Calculated properties

Compound, Case, Theory, Remark, Result
"Ge(100)-(2×1), with one Br on each dimer atom", "etch step (*Ge)2GeBr2 + HCl(g) → (*Ge)GeBr2Cl + *GeH (HCl breaking the Ge-Ge back bond; once the site has reacted with 1 Br2), 1.28 nm² cell", transition-state theory on HSE06-D3(BJ)//r²SCAN+rVV10, r2SCAN+rVV10 missed its lab check on barriers; includes the strain of a crowded layer; one ligand starts as a bridge to another atom; other bonds change too, log10 of the reaction rate per free site in s⁻¹ from the gas phase at 1 Torr and 25 °C -15.4; log10 of the reaction rate per free site in s⁻¹ from the gas phase at 1 Torr and 250 °C -7.5; log10 of the reaction rate per free site in s⁻¹ from the gas phase at 1 Torr and 600 °C -3.1
(101) surface of α-cristobalite SiO₂ with a single-silanol density of 4.9 nm⁻², "etch step (*O)SiF2(CH3) + H2O(g) → *OH + SiF2(CH3)(OH)(g) (H2O breaking the last Si-O back bond), 1.63 nm² slab model", transition-state theory on r²SCAN+rVV10, this method missed its lab check on barriers, log10 of the reaction rate per free site in s⁻¹ from the gas phase at 1 Torr and 250 °C -6.6; log10 of the reaction rate per free site in s⁻¹ from the gas phase at 1 Torr and 600 °C -3.3; decadic logarithm of the barrier-crossing rate constant in s⁻¹ from the adsorbed state at 25 °C -13.2; decadic logarithm of the barrier-crossing rate constant in s⁻¹ from the adsorbed state at 250 °C -2.6; decadic logarithm of the barrier-crossing rate constant in s⁻¹ from the adsorbed state at 600 °C 3.0
HfF4(-111), "ligand transfer F* + HCl → Cl* + HF, which hands Cl to a top Hf atom (originally bonded to 6 F), 1.78 nm² cell", transition-state theory on rev-vdW-DF2//r²SCAN+rVV10, r2SCAN+rVV10 missed its lab check on barriers; the barrier may be largely the molecule's release from another site; the products lie above the transition state, "log10 of the reaction rate per free site (s⁻¹) from the gas at 1 Torr and 150 °C 2.0; log10 of the reaction rate per free site (s⁻¹) from the gas at 1 Torr and 250 °C 2.0; log10 of the reaction rate per free site (s⁻¹) from the gas at 1 Torr and 350 °C 2.1; common logarithm of the elementary-step rate constant in s⁻¹ at 150 °C, referenced to the adsorbed state 9.2; common logarithm of the elementary-step rate constant in s⁻¹ at 250 °C, referenced to the adsorbed state 9.9; common logarithm of the elementary-step rate constant in s⁻¹ at 350 °C, referenced to the adsorbed state 10.4"
Si(110) surface with its remaining dangling bonds terminated by H, "reaction SiHCl3(g) → SiCl3* + H* (dissociative adsorption) at two top atoms that face each other across a trough (bare Si and bare Si), lateral cell area of 1.25 nm²", transition-state theory on RPBE//r²SCAN+rVV10, r2SCAN+rVV10 missed its lab check on barriers, log10 of the reaction rate per free site in s⁻¹ from the gas at 1 Torr and 400 °C -3.0; log10 of the reaction rate per free site in s⁻¹ from the gas at 1 Torr and 600 °C -1.8; log10 of the reaction rate per free site in s⁻¹ from the gas at 1 Torr and 800 °C -1.0; log10 of the reaction rate per free site in s⁻¹ from the gas at 1 Torr and 1000 °C -0.4
bare monoclinic ZrO2(001), "etch step CF4(g) → CF3 (on 1 O and 1 Zr) + F (on 2 Zr) (CF4 breaking its C-F bond), 1.07 nm² cell", transition-state theory on RPBE//r²SCAN+rVV10, "not checked against measurements; the surface is metastable, as it has a lower form", log10 of the reaction rate per free site in s⁻¹ from the gas phase at 1 Torr and 25 °C -34.4; log10 of the reaction rate per free site in s⁻¹ from the gas phase at 1 Torr and 250 °C -18.8; log10 of the reaction rate per free site in s⁻¹ from the gas phase at 1 Torr and 600 °C -10.2
GaN(112̄0) (clean surface), "reaction C3H8(g) → CH(CH3)2* + H* (dissociative adsorption; CH(CH3)2 goes to the Ga atom and H to the N atom) at two bonded surface atoms (bare Ga and bare N), lateral cell size 1.14 nm²", transition-state theory on RPBE//r²SCAN+rVV10, r2SCAN+rVV10 missed its lab check on barriers; a lower path may exist, log10 of the reaction rate per free site (s⁻¹) from the gas phase at 1 Torr and 700 °C -7.8; log10 of the reaction rate per free site (s⁻¹) from the gas phase at 1 Torr and 900 °C -6.0; log10 of the reaction rate per free site (s⁻¹) from the gas phase at 1 Torr and 1100 °C -4.7
otherwise H-covered diamond(110), "reaction H(g) + SiH2Cl* → SiH2* + HCl(g) (abstraction by a radical) at a surface C atom, a neighbouring C bears H, 1.07 nm² cell", transition-state theory on RPBE//r²SCAN+rVV10, r2SCAN+rVV10 missed its lab check on barriers, log10 of the reaction rate per free site in s⁻¹ from the gas at 1 Torr and 700 °C 3.9; log10 of the reaction rate per free site in s⁻¹ from the gas at 1 Torr and 900 °C 4.2; log10 of the reaction rate per free site in s⁻¹ from the gas at 1 Torr and 1100 °C 4.4
clean (111) surface of Al, "reaction Si2H6 → SiH3* + SiH3* (dissociative adsorption), lateral cell area of 1.10 nm²", transition-state theory on r²SCAN+rVV10, this method missed its lab check on barriers; a lower path may exist, "log10 of the reaction rate per free site in s⁻¹ from the gas at 1 Torr and 100 °C -10.7; log10 of the reaction rate per free site in s⁻¹ from the gas at 1 Torr and 200 °C -7.7; log10 of the reaction rate per free site in s⁻¹ from the gas at 1 Torr and 300 °C -5.7; log10 of the reaction rate per free site in s⁻¹ from the gas at 1 Torr and 400 °C -4.3; log k (base 10, s⁻¹) referenced to the adsorbed state, T = 100 °C -4.5; log k (base 10, s⁻¹) referenced to the adsorbed state, T = 200 °C -0.8"
β-ZrF₄(100) slab with one ZrF₄ unit added, "ligand transfer F* + NbCl5 → Cl* + NbFCl4, which hands Cl to the added Zr atom (originally bonded to 6 F), A = 1.54 nm² per surface cell", transition-state theory on HSE06-D3(BJ)//r²SCAN+rVV10, r2SCAN+rVV10 missed its lab check on barriers; a higher saddle may lie on the way; a lower path may exist; the products lie above the transition state, "log10 of the reaction rate per free site (s⁻¹) from the gas at 1 Torr and 350 °C 4.2; common logarithm of the elementary-step rate constant in s⁻¹ at 150 °C, referenced to the adsorbed state 8.7; common logarithm of the elementary-step rate constant in s⁻¹ at 250 °C, referenced to the adsorbed state 9.5; common logarithm of the elementary-step rate constant in s⁻¹ at 350 °C, referenced to the adsorbed state 10.0"